1. amorphous InGaZnO$_{4}$ generated with a cooling rate of 3 K/ps, O atom (bonded to 3 In and 1 Zn; 3.52 Å from the defect) at interstitial H (charge -1; as a hydroxyl; nearest metals In at 2.3 Å, Ga at 2.5 Å, In at 2.5 Å, Ga at 2.8 Å and Zn at 3.0 Å): HSE06 on r²SCAN geometries (remark: such values missed their lab check; a learned potential made the glass; metals trap two of the electrons, and in HSE06 such forms are almost never as stable as charge +1) ¹⁷O quadrupole coupling constant (C_Q) -2.60 MHz